{"compound": "La3CaBa4Te8", "space_group": "R-3m, #166", "method": "r²SCAN+rVV10", "remark": "metallic, and in good metals electrons carry most of the heat", "Pugh's ductility index (B/G)": 1.84, "longitudinal elastic wave velocity (v_l) [km s⁻¹]": 3.64, "shear sound velocity [km s⁻¹]": 2.04, "Debye-averaged speed of sound [km s⁻¹]": 2.27, "θ_D [K]": 202, "theoretical minimum κ_L [W m-1 K-1]": 0.38}
{"compound": "Y2Rh2Zn15", "space_group": "R-3m", "method": "DFT (r2SCAN)", "remark": "metallic, and in good metals electrons carry most of the heat", "Pugh's ductility index (B/G)": 2.03, "longitudinal elastic wave velocity (v_l) [km s⁻¹]": 4.69, "shear sound velocity [km s⁻¹]": 2.56, "Debye-averaged speed of sound [km s⁻¹]": 2.86, "θ_D [K]": 342, "theoretical minimum κ_L [W m-1 K-1]": 0.88}